When TiTa2VC3 (space group No. 160) is calculated with r2SCAN+D3(BJ)-ATM+SOC, the density of states within about 0.4 eV of the Fermi level is 0.525 states/eV per atom. When a neutral Ti vacancy (13-fold site) in Ti4CoAg (space group No. 123) (cell size N_atoms = 24) is calculated with r2SCAN, the density of states within about 0.4 eV of the Fermi level is 0.722 states/eV per atom, the spin polarisation near the Fermi level is -0.02 %, the net spin moment of the cell is 5.493 μB and the largest spin moment on one atom is 1.182 μB.